Simulation summary

At the DFT-LDA level, orthorhombic Bi2O2S (space group Pnnm, orthorhombic) shows a calculated energy band gap of 0.74 eV. At the GGA-PBEsol level, tetragonal NbCoGa2 (space group P4/mmm, tetragonal) (on the lattice of VCoGa2) shows a magnetic moment per atom of 0.05 μB/atom. According to PET-OMat-S (machine-learned potential), monoclinic Ca3AlGaAs4 (space group C2, monoclinic) has a compression modulus of 48 GPa. At the SevenNet-0 (machine-learned potential) level, CdMg5S4Te2 (space group P3m1) shows a compression modulus of 44 GPa. When unstrained C (diamond, Fd-3m) is measured, the thermal conductivity is 2000 W/(m K). According to PET-OMAD-S (machine-learned potential), diamond (C) (+1.2% biaxial strain in the (110) plane) has a directionally averaged lattice thermal conductivity κL at room temperature of 1805 W/(m·K) and a Tr(κL)/3 at room temperature with zero isotopic mass variance of 2429 W/(m·K). At the mBEEF level, trigonal CoPdAg2In (space group P3m1, trigonal) shows a V/N of 18.2 A^3/atom. According to SevenNet-l3i5 (machine-learned potential), orthorhombic LaNi2Ga5 (space group Immm, orthorhombic) has a compression modulus of 89 GPa. At the BEEF-vdW level, BaNiPF (space group P4/nmm) (-0.8% biaxial strain in the (001) plane) shows a V/N of 19.2 A^3/atom. At the MACE-MPA-0 (machine-learned potential) level, tetragonal Hf3ScTi4Sb4 (space group I4mm, tetragonal) shows a V/N of 20.1 A^3/atom. At the PBEsol+D3(BJ) level, tetragonal MgCdZn2O4 (space group I-4m2, tetragonal) (+3% biaxial strain in the (001) plane) shows a calculated minimum direct energy gap of 1.823 eV. According to r²SCAN, tetragonal Y3Co2Ga (space group P4/mmm, tetragonal) has an electronic density of states near the Fermi level (within about 0.2 eV) of 0.472 states/eV per atom, a G_VRH of 46.59 GPa, a Young's modulus (Voigt–Reuss–Hill average) of 114.9 GPa, a C11 of 130.2 GPa, a C12 of 37.64 GPa and a C13 of 44.31 GPa. At the r²SCAN level, triclinic SrCu2SiS3Se (space group P1, triclinic) (+1.6% biaxial strain in the (001) plane, other dimensions held) shows a total (electronic + ionic) dielectric constant of 10.7. When unstrained TaN (ε, hexagonal, P-62m) is measured, the band gap is 0 eV (a metal, no gap). At the AK13 level, tetragonal TaN (space group I41md, tetragonal) (+1.6% biaxial strain in the (001) plane) shows a calculated energy band gap of 0.90 eV. In experiments on unstrained Bi2O3 (P21/c), the static permittivity is 18.2 (298 K, at 2 MHz). According to r²SCAN, alpha-Bi2O3 (-0.8% biaxial strain in the (001) plane) has a total (electronic + ionic) dielectric constant of 32.1. According to r²SCAN, hexagonal YPtGe (space group P63mc, hexagonal) (remark: doubtful) has a compression modulus of 112 GPa. At the r2SCAN+D3(BJ) level, TeSe2 (space group C2) (+0.8% uniaxial strain along [010]) shows a V/N of 29.1 A^3/atom. At the GGA-PBEsol level, w-BN (space group P63mc, hexagonal) (+2.4% uniaxial strain along [11-20], other dimensions held) shows a strain energy per atom of 9.482 meV atom⁻¹ and a uniaxial stress σ (positive in tension) of 21.13 GPa. According to TPSS, TiTaWAg (space group P4mm) has an electronic density of states near the Fermi level (within about 0.2 eV) of 0.989 states/eV per atom and a ⟨vF⟩ of 3.254 10⁵ m/s. According to r²SCAN, monoclinic CaSbN (space group P21/m, monoclinic) has a frequency of the lowest Γ-point optical mode (negative values denote imaginary frequencies) of 81.58 cm^-1. According to PBEsol+DMFT, tetragonal Nb2WAl (space group P4/mmm, tetragonal) has a maximum long-time d-shell magnetic moment in the paramagnetic phase of 0.104 μB, a largest instantaneous d-electron local moment of 1.732 μB and a m*/m_band of 1.086. At the DFT-LDA level, K4ZnBiSb (space group R3m) shows a V/N of 39.7 A^3/atom. At the r²SCAN level, monoclinic YSc2In3TeS5 (space group Cm, monoclinic) (remark: doubtful: the cell and its end members may not have kept one structure) shows an enthalpy of mixing ΔH_mix from the C2/m end members YSc2In3Te6 and YSc2In3S6 of -17.04 meV atom⁻¹. According to GGA-PBEsol, rocksaline MgMoN2 (+2% uniaxial strain along [0001]) has a strain energy per atom of 5.808 meV atom⁻¹ and a uniaxial stress σ (positive in tension) of 9.899 GPa. According to GGA-PBEsol, cubic LaPdSb (space group F-43m, cubic) has a heat of formation of -1.12 eV/atom.